Computed values

aqueous ligand substitution [Rh(H2O)6]³⁺ + C2H7NO → [Rh(C2H7NO)(H2O)4]³⁺ + 2 H2O, ligand, in any protonation state: ethanolamine by DLPNO-CCSD(T)/CBS//B3LYP-D4 plus ωB97M-V/SMD solvation with no outer waters (remark: the same calculation in ωB97M-V/SMD missed its lab check; the method's mean absolute error on like measurements is 9.5 log units; a structure keeps a stray imaginary mode) → log stability constant (log₁₀ K) at 25 °C 20.7
[Au(C2H3N3)(H2O)3]^3+ + C2H3N3 <=> [Au(C2H3N3)2(H2O)2]^3+ + H2O (aqueous), ligand, in any protonation state: 1,2,4-triazole by r2SCAN-D4/SMD//B3LYP-D4 with no outer waters (remark: the same calculation in ωB97M-V/SMD missed its lab check; the method's mean absolute error on like measurements is 10.1 log units) → log stability constant (log₁₀ K) at 25 °C 13.2
[Fe(H2O)6]^3+ + C7H6N2 <=> [Fe(C7H6N2)(H2O)5]^3+ + H2O (aqueous), ligand, in any protonation state: benzimidazole by ωB97M-V/C-PCM//B3LYP-D4 with no outer waters (remark: the same calculation in ωB97M-V/SMD missed its lab check) → log stability constant (log₁₀ K) at 25 °C 7.2
[In(C3H4N2)2(H2O)4]^3+ + C3H4N2 <=> [In(C3H4N2)3(H2O)3]^3+ + H2O (aqueous), ligand, in any protonation state: imidazole by ωB97M-V/SMD//B3LYP-D4 with 12 explicit outer waters (remark: this method missed its lab check; the method's mean absolute error on like measurements is 2.5 log units) → log stability constant (log₁₀ K) at 25 °C 2.6, ΔrG° at 25 °C -15.0 kJ mol⁻¹
aqueous complexation of the [Pd(C2H4NO2)(H2O)2]⁺ cation by the C2H4NO2⁻ anion to produce [Pd(C2H4NO2)2] + 2 H2O, ligand, in any protonation state: glycinate by ωB97M-V/SMD//B3LYP-D4 with 12 explicit outer waters plus a DLPNO-CCSD(T) correction found without them (remark: the same calculation in ωB97M-V/SMD missed its lab check; the method's mean absolute error on like measurements is 2.3 log units) → log stability constant (log₁₀ K) at 25 °C 13.5
the aqueous equilibrium [Ca(H2O)9]²⁺ + SO4²⁻ ⇌ [Ca(SO4)(H2O)7] + 2 H2O, ligand, in any protonation state: sulfate by PBE0-D3(BJ)/SMD//B3LYP-D4 with no outer waters (remark: the same calculation in ωB97M-V/SMD missed its lab check; the method's mean absolute error on like measurements is 10.0 log units) → log stability constant (log₁₀ K) at 25 °C 10.8
aqueous-phase complex formation step [NiI(H2O)5]⁺ + I⁻ ⇄ [NiI2(H2O)4] + H2O by LC-ωPBE-D3(BJ)/SMD//B3LYP-D4 with no outer waters (remark: the same calculation in ωB97M-V/SMD missed its lab check; the method's mean absolute error on like measurements is 10.4 log units) → log stability constant (log₁₀ K) at 25 °C 2.0
complex-formation step [Fe(C2H3O2)(H2O)5]⁺ + C2H3O2⁻ → [Fe(C2H3O2)2(H2O)4] + H2O in aqueous medium, ligand, in any protonation state: acetate by r2SCAN-D4/SMD//B3LYP-D4 with no outer waters (remark: the same calculation in ωB97M-V/SMD missed its lab check; the method's mean absolute error on like measurements is 10.1 log units) → log stability constant (log₁₀ K) at 25 °C 6.4
formation of [Sn(C2O4)2]²⁻ from [Sn(C2O4)(H2O)2] and C2O4²⁻ with release of 2 H2O in aqueous solution, ligand, in any protonation state: oxalate by ωB97M-V/SMD//B3LYP-D4 with no outer waters (remark: this method missed its lab check; the method's mean absolute error on like measurements is 9.3 log units) → log stability constant (log₁₀ K) at 25 °C 12.8, ΔrG° at 25 °C -73.0 kJ mol⁻¹
reaction [HfCl2(H2O)5]²⁺(aq) + Cl⁻(aq) ⇌ [HfCl3(H2O)4]⁺(aq) + H2O by ωB97M-V/C-PCM//B3LYP-D4 with no outer waters (remark: the same calculation in ωB97M-V/SMD missed its lab check) → log stability constant (log₁₀ K) at 25 °C 12.4
formation of [Cd(C2O4)2(H2O)2]²⁻ from [Cd(C2O4)(H2O)4] and C2O4²⁻ with release of 2 H2O in aqueous solution, ligand, in any protonation state: oxalate by r2SCAN-D4/SMD//B3LYP-D4 with 12 explicit outer waters (remark: the same calculation in ωB97M-V/SMD missed its lab check; the method's mean absolute error on like measurements is 2.9 log units) → log stability constant (log₁₀ K) at 25 °C 0.7
aqueous equilibrium [Au(SO4)(H2O)3]⁺ + SO4²⁻ ⇌ [Au(SO4)2(H2O)2]⁻ + H2O, ligand, in any protonation state: sulfate by PBE0-D3(BJ)/SMD//B3LYP-D4 with 12 explicit outer waters (remark: the same calculation in ωB97M-V/SMD missed its lab check; the method's mean absolute error on like measurements is 3.3 log units) → log stability constant (log₁₀ K) at 25 °C 0.6